DFT results

Formula; Space group; Case; Method; Remark; Result
triclinic O₂₀V₅W₃; #1; -; r2SCAN+U; -; cell volume per atom 12.7 Å³/atom
Er3Ni13B2; P6/mmm; (0001) surface; DFT-r2SCAN; -; r²SCAN adsorption energy E_ads of molecularly adsorbed CH₄ -0.11 eV
LuHf2Pt3Sn2Bi; C2221; -; DFT-r2SCAN; -; net magnetization 0.00 Bohr magnetons per atom
CsCu3O4; Cmmm; -; DFT-r2SCAN; -; cell volume per atom 18.2 Å³/atom
trigonal N₃SrZr₂; #164; -; DFT-PBEsol; -; net magnetization 0.00 Bohr magnetons per atom
monoclinic Mg₂₁O₂₄V₂; #10; -; r2SCAN+U; -; cell volume per atom 9.4 Å³/atom
hexagonal HfNb₃S₆; #182; -; DFT-r2SCAN; -; E_form -1.43 eV atom⁻¹
trigonal C₂₈CuHf₃₂S₈; #156; -; DFT-r2SCAN; -; "density 10.98 g/cm^3; formation energy ΔE_cp relative to the most competing phases 35 meV/atom; crystal binding energy relative to isolated atoms 7.64 eV atom⁻¹; total DOS at the Fermi energy 0.11 per eV per atom"
InAlO3; Pnma; -; DFT-r2SCAN; -; cell volume per atom 11.9 Å³/atom
trigonal Hf₂Mg₃Sc₆Te₁₆; #164; -; r2SCAN+rVV10; -; net magnetization 0.00 Bohr magnetons per atom
Ba2MgCl6; P-3; (01-11) surface; r2SCAN+rVV10; -; surface energy γ 0.40 J/m²
Ni4GeAs; P21/m; (210) surface, slab: large; DFT-r2SCAN; -; "meta-GGA (r2SCAN) adsorption energy for *H -0.68 eV; meta-GGA (r2SCAN) adsorption energy for *Cl -1.00 eV; r2SCAN adsorption energy of H relative to that of Cl 0.32 eV"
orthorhombic Al₇N₆O₂Rb; #62; -; DFT-HSE06; -; computed band gap 4.81 eV
cubic RhSn; #198; (100) surface plane; DFT-r2SCAN; -; electron work function 4.44 eV
monoclinic O₆Te₂Zr; #14; -; DFT-r2SCAN; without LO-TO splitting; highest optical phonon frequency at Γ 859 cm⁻¹
rhombohedral BeN₂W; #160; (10-14) surface plane; DFT-r2SCAN; may be polar; surface energy γ 2.87 J/m²
ZnAl2SiAs4; P2221; -; DFT-HSE06; -; cell volume per atom 22.3 Å³/atom
trigonal BaCa₂O₃; #164; (10-10) surface plane; DFT-r2SCAN; -; surface energy γ 0.73 J/m²
NaLu6Pt7; R-3; (3-2-12) surface; DFT-r2SCAN; -; electron work function 3.50 eV
monoclinic Hf₇O₁₆Pd; #9; -; G0W0 with the Bethe-Salpeter equation (from r2SCAN); -; "computed E_g^opt (G0W0+BSE) 2.11 eV; computed exciton binding energy included in the optical gap 1.10 eV"
monoclinic O₇PdPr₄; #12; -; G₀W₀@r2SCAN; 4f levels left out; computed G₀W₀ quasiparticle band gap 2.21 eV
rhombohedral Sc₂SeTe; #160; -; r2SCAN+rVV10; -; net magnetization 0.00 Bohr magnetons per atom
tetragonal BeHgO₂; #122; (110) surface plane; band alignment in G0W0 (on r2SCAN's bands); -; "G0W0 ionization potential 6.97 eV; one-shot GW electron affinity at the most stable facet 5.42 eV"
Na2Yb2Th5; P-3m1; -; r2SCAN+rVV10; -; cell volume per atom 32.8 Å³/atom
Li2H4TeO6; C2/m; -; the RPA on parting layers (on PBEsol's orbitals, with r2SCAN+rVV10's spacing and relaxation); -; RPA exfoliation energy 48.1 meV/Å^2
triclinic Hf₃O₁₂Sc₄; #2; -; DFT-PBEsol; -; "G-modulus 78 GPa; Young modulus 206 GPa"
CO2; R-3c; -; r2SCAN+rVV10; -; net magnetization 0.00 Bohr magnetons per atom
orthorhombic MnO₄Sb; #65; -; r2SCAN+U; -; "density 5.85 g/cm^3; formation energy ΔE_cp relative to the most competing phases -22 meV/atom"
rhombohedral BiLi₄Nb₃O₁₂; #146; -; DFT-r2SCAN; -; E_form -2.42 eV atom⁻¹
tetragonal Ga₅SbSe₁₆Zn₆; #81; -; r2SCAN+rVV10; -; "density 5.27 g/cm^3; formation energy ΔE_cp relative to the most competing phases 44 meV/atom; crystal binding energy relative to isolated atoms 3.21 eV atom⁻¹"
rhombohedral CaSSeSr; #160; -; r2SCAN+rVV10; -; bulk elastic modulus 54 GPa
triclinic O₃₃Sn₈W₈; #1; neutral vacant O site, in the oxygen-rich limit; r2SCAN+U; -; formation enthalpy 3.23 eV